Calculated properties

vdW-DF3-opt1 gives CdCaTe2 [P4/mmm] an E_f of -0.98 eV per atom.

PBEsol predicts that BaTa2As2O11 [R-3m] has an E_f of -2.28 eV per atom.

r2SCAN predicts that Mg2TaO3 [P-3m1] has an E_f of -2.48 eV per atom.

HSE06 predicts that Ca2CuO3 [Immm] has an E_f of -2.15 eV per atom.

LDA gives CsGaGeSeS3 [P1] (remark: doubtful: it includes the strain energy of another functional's geometry) an E_f of -0.72 eV per atom.

r2SCAN+rVV10 predicts that In2Al3P4As [R3m] has an E_f of -0.52 eV per atom.

mBEEF gives Zr2RuIn [P4/mmm] an E_f of -0.52 eV per atom.

SOGGA gives Al5As3O3 [Pmm2] an E_f of -1.27 eV per atom.

PBEsol predicts that ScRhCu4 [F-43m] has an E_f of -0.27 eV per atom.

HSE06+D3(BJ) gives PdTa2S4Se2 [C2/m] an E_f of -1.00 eV per atom.

PBEsol predicts that Rb2NaZnF6 [Fm-3m] has an E_f of -2.41 eV per atom.

r2SCAN predicts that hexagonal BaBr2 has an E_f of -2.67 eV per atom. As measured, BaBr2 (Pnma) has a formation enthalpy of -180.38 kcal/mol (298 K).